Computed values

formula	case	theory	remark	highest occupied level of the slab relative to the vacuum level before reaction [eV]	slab LUMO energy vs. vacuum before the reaction step [eV]	highest occupied eigenvalue of the reacted slab, referenced to the vacuum level, with no gas-phase products present [eV]	lowest unoccupied energy level of the slab relative to vacuum after the reaction step and removal of any gaseous product [eV]
amorphous SiO2 with a free OH density of 1.4 nm⁻²	etch step (*O)2SiF2 + HF(g) + H2O(g) → (*O)SiF3 + *OH + H2O(g) (HF breaking the Si-O back bond, with H2O as the proton's relay; once the site has reacted with 1 HF), cleavage of the 1.60 Å bond of the Si initially coordinated by F at 1.58 and 1.58 Å and O at 1.59 and 1.60 Å, cell area 1.45 nm²	r2SCAN+rVV10	one patch of a glass that a learned potential made; one site of one small amorphous model; the surface is metastable, as it has a lower form	-8.13	-2.26	-8.13	-2.16